Simulation summary

| crystal | system | method | remark | dipolar ⁶³Cu hyperfine coupling A_dip (A∥ = A_iso + 2A_dip) [MHz] |
|---|---|---|---|---|
| alpha-quartz SiO2 | Cu–Al defect pair (Cu_i–Al_Si), charge +1, spin 1/2, about C1 symmetry, nucleus: Cu with 3 O at 1.86 to 1.99 Å, part of the defect and with the most spin | r²SCAN on HSE06 geometries | transition-metal guests' couplings missed their lab check; the orbital term is left out, and may be large | -235 |